Formula & System & Functional & Remark & Overall reaction energy, separated reactants to separated products (annealed surface) [eV] \\
\hline
amorphous HfO$_2$ with 6.7×10¹⁴ OH/cm² & reaction O-H* + SiH3Cl → O-SiH3* + HCl, 1.19 nm² of surface per supercell & r²SCAN+rVV10 & not checked against measurements; one patch of a glass that a learned potential made & -0.30 \\